Computed values

Compound; Space group; System; Theory; Remark; Theoretical band gap [eV]
VMnCoSi; F-43m, cubic; -; DFT-r2SCAN; doubtful; 0.00
Zr2TiNi; P4mm; (110) surface, 8.7 Å film; HSEsol; -; 0.00
(100)-oriented MgAgCu2 surface; I-4m2, tetragonal; 3.8 Å thin film; DFT-r2SCAN; -; 0.00
Cu4Al; -; (110) thin film, roughly 12 Å in thickness, a {210} face of the cubic parent, outermost copper substituted with nickel; HISS; -; 0.00